First-principles data

tungsten phosphide (WP) [F-43m], at 10 GPa by PET-OMat-S (machine-learned potential) -> enthalpy difference with respect to the WC-type structure 1296 meV per atom